At the r2SCAN+D3(BJ)-ATM level, C10H10Cl2ZnN6O2 [P-1] shows a hole mass (harmonic mean over directions) of 1.645 m_e.
At the rVV10 level, beta-O [R-3m] (+2% biaxial strain in the (0001) plane) (remark: doubtful) shows a hole mass (harmonic mean over directions) of 4.267 m_e.
At the GGA-PBEsol level, Cs2La2OSe3 [P3m1] shows a hole mass (harmonic mean over directions) of 1.008 m_e.
According to GGA-PBEsol, In3Sc2N5 [C2/m, no. 12] (+1% uniaxial strain parallel to [001]) has a hole mass (harmonic mean over directions) of 0.443 m_e, an energy relative to the unstrained cell of 1.139 meV/atom and a uniaxial stress, positive in tension of 3.223 GPa.
According to rVV10, C16H24B2P2 [P-1, no. 2] (under 2 GPa pressure) has a hole mass (harmonic mean over directions) of 1.548 m_e.
According to r²SCAN, Pb3Cd2Se5 [R-3m] (+1% uniaxial strain along [11-20]) has a hole mass (harmonic mean over directions) of 0.289 m_e, an energy relative to the unstrained cell of 0.440 meV/atom and a uniaxial stress, positive in tension of 0.583 GPa.
At the mBEEF level, polar orthorhombic ZrO2 shows a hole mass (harmonic mean over directions) of 1.993 m_e.
According to rVV10, C4H6O2Te2 [P-1] has a hole mass (harmonic mean over directions) of 1.360 m_e, a shear modulus (Hill average) of 6.08 GPa, a Young's modulus (Hill average) of 15.59 GPa and a Poisson's ratio (Hill average) of 0.283.
At the rVV10 level, C10H8Br2Cl2N2Pd [P-1, no. 2] (under 2 GPa pressure) (remark: doubtful) shows a hole mass (harmonic mean over directions) of 3.199 m_e.
At the vdW-DF3-opt1 level, CdCN2 [R-3m, no. 166] (remark: doubtful) shows a hole mass (harmonic mean over directions) of 0.805 m_e.
According to PBEsol+D3(BJ), C16H12O2Se9 [P-1, no. 2] has a hole mass (harmonic mean over directions) of 1.855 m_e.
According to rVV10, ZrSn2S6 [R-3, no. 148] (remark: doubtful: the gap is so narrow that the bands may be inverted) has a hole mass (harmonic mean over directions) of 0.482 m_e.
According to LMBJ, Au2InGaS4 [I-42m, no. 121] has a hole mass (harmonic mean over directions) of 0.306 m_e.
According to TASK, Cs2AuSb [Cmcm, no. 63] has a hole mass (harmonic mean over directions) of 1.543 m_e.
At the GLLB-SC level, ZnTe [P6422, no. 181] (under 8 GPa pressure) shows a hole mass (harmonic mean over directions) of 0.295 m_e. In experiments on ZnTe (zincblende, F-43m) at ambient pressure, the hole mass is 0.6 m_e.
According to rVV10, C4H6N4O3Se2 [P-1, no. 2] ((100)-plane biaxial strain: -0.8%) (remark: doubtful) has a hole mass (harmonic mean over directions) of 5.203 m_e.
According to vdW-DF2, InNbO4 [P2/c] (remark: doubtful) has a hole mass (harmonic mean over directions) of 2.041 m_e.
According to GGA-PBEsol, SrSe4 [C2/c, no. 15] has a hole mass (harmonic mean over directions) of 0.565 m_e.
At the GGA-PBEsol level, GaAl4As4Sb [Imm2] (+0.75% biaxial strain in the (001) plane) shows a hole mass (harmonic mean over directions) of 0.203 m_e, an energy relative to the unstrained cell of 0.811 meV/atom and a mean in-plane stress, positive in tension of 0.743 GPa.
According to r2SCAN+D3(BJ), C5H4N2O3Te2 [P-1] has a hole mass (harmonic mean over directions) of 2.277 m_e.
According to mBJ, CdMnSe2 [Cm, no. 8] ((001)-plane biaxial strain: +0.8%) (remark: doubtful) has a hole mass (harmonic mean over directions) of 0.655 m_e.
According to rVV10, C5H12O4 [I-4, no. 82] has a hole mass (harmonic mean over directions) of 3.039 m_e.
At the r²SCAN level, ScPb2TaO6 [P4/mcc, no. 124] shows a hole mass (harmonic mean over directions) of 0.574 m_e and an energy relative to the I4/m order of 25.17 meV/atom.
According to r2SCAN-L, GeS2 [P41212, no. 92] has a hole mass (harmonic mean over directions) of 0.912 m_e.